DFT results

Within PBEsol ΔSCF on r2SCAN+rVV10 geometries, a surface Ni atom (bonded to H, 6 Al and 4 Ni, and to Si of the adsorbate; level with the adsorbate-free surface's top heavy atom; one of 2 alike) beside intact adsorbed SiH2(NMe2)2 on bare NiAl(110) (coverage 1.08 per nm²) (remark: its lab check passed, but had no case like this) is found to have a Ni 2p3/2 BE (vs. E_F, one-point calibration to experiment) of 853.33 eV and a Ni 2p3/2 binding energy shift relative to the substrate peak of 0.46 eV.